First-principles data

crystal  symmetry  case  method  remark  result
cyclo-[C(CHCH3)CHCHCHCH] on Al-terminated Ni2Al3(10-11)  -  -  optB88-vdW//rev-vdW-DF2  the same calculation in rev-vdW-DF2 missed its lab check  adsorption energy, with more negative values meaning stronger binding -2.87 eV; formation energy relative to CH4(g) and H2(g) 5.35 eV
amorphous Ga2O3 (a-Ga2O3)  -  metal atom (of those within 4 Å) whose 1s level changes most at an O vacancy (charge +2)  LAK ΔSCF on r2SCAN geometries  not checked against measurements; a learned potential made the glass; some sites aren't minima in HSE06; some sites include a lasting rearrangement of the glass  Ga 2p ΔBE spread (1σ over the 39 selected sites that are Ga) 0.39 eV
S-vacancy–2H complex near the interface of an amorphous Al2O3 overlayer on monolayer MoS2  -  1.5 Å from interface 1, on the MoS2 monolayer side  r2SCAN+rVV10  one site in one model; a broken-symmetry spin state; not checked against measurements  binding energy (positive if bound) relative to 2 separate atoms of interstitial H 1.0 Å into the amorphous Al2O3 (Fermi level at the CBM of monolayer MoS2) 0.80 eV
bilayer of boron phosphide on WSSe (Se-W-S from the bottom) sliding from AbA Bc to AbA Ca stacking  -  stacking notation starts at the bottom, capitals mark anions, common in-plane lattice imposed on the layers  HSE06-D3(BJ) on r2SCAN+rVV10 geometries  not checked against measurements; only one of the two stackings is stable, so it can't switch  change in the electrostatic potential jump, upper minus lower vacuum -23.6 mV; switchable 2D polarization (half the absolute change in out-of-plane dipole moment per unit area) 0.104 pC/m
SiCl2F* dissociation to SiClF* + Cl* on the Ti5Si3(0001) surface exposing both Si and Ti  -  -  RPBE//rev-vdW-DF2  not checked against measurements; the program warned about an electronic state  reaction energy for separately adsorbed reactants and products -1.12 eV
NbC  Fm-3m, #225  boron trapped by the niobium vacancy, boron with 3 C in its first coordination shell  DFT-r2SCAN  -  energy quantum of the softest of the three localised boron vibrations with the host held fixed 64 meV; B vibrational energy ħω (middle of three modes, frozen host lattice) 81 meV; vibrational quantum hν of B in a rigid host (stiffest of three modes) 81 meV
amorphous multicomponent oxide with In, Ga and Zn cations in a mole ratio of 2:1:1  -  O atom (bonded to 3 In and 1 Ga at 1.88 to 2.23 Å), sample 8, generated by quenching, no defect introduced  DFT-r2SCAN  such values missed their lab check; a learned potential made the glass  ¹⁷O quadrupolar coupling constant C_Q 1.53 MHz; quadrupolar asymmetry 0.39
GaAl7N8  Cm  Br on N's site, an ordered alloy, on the 4b site with 3 Al + 1 Ga neighbours at a mean 1.90 Å  DD-RSH-CAM  -  nearest-neighbor Br-Al distance (charge state +2) 2.34 Å; Br dopant offset from the lattice site at q = +2 0.11 Å; nearest-neighbor Br-Al distance (charge state +1) 2.34 Å; Br dopant offset from the lattice site at q = +1 0.14 Å; nearest-neighbor Br-Al distance (charge state 0) 2.34 Å; Br dopant offset from the lattice site at q = 0 0.18 Å